Simulation summary

| Compound | Case | Functional | Remark | Result |
|---|---|---|---|---|
| bare non-crystalline InGaZnO4 | Cl atom (bonded to Ga) of intact adsorbed GaCl3, surface coverage 0.86 nm⁻² | r2SCAN+rVV10 | one small patch, and a learned potential made the glass; partly dissociated, with a bond stretched by over 18% | Cl-Ga bond distance 2.15 Å; height above the topmost non-hydrogen atom of the adsorbate-free surface 1.2 Å |
| α-cristobalite SiO2(101) with 4.9 single silanols per nm² | Cl atom (bonded to Ga; accepting an H bond from O; one of 3 alike) of intact adsorbed GaCl3, coverage 0.61 per nm² | r2SCAN+rVV10 | - | Cl-Ga bond distance 2.16 Å; accepted H-bond length (H···acceptor, O donor) 2.26 Å; height above the topmost non-hydrogen atom of the adsorbate-free surface 2.2 Å |
| bare Ir(111) | Cl atom (bonded to Ga, and to Ir of the surface; one of 2 alike) of intact adsorbed GaCl3, coverage 0.98 per nm² | r2SCAN+rVV10 | at best metastable, as a reacted form is lower | Cl-Ga bond distance 2.37 Å; Cl–Ir bond length to the surface 2.43 Å; height above the topmost non-hydrogen atom of the adsorbate-free surface 2.5 Å |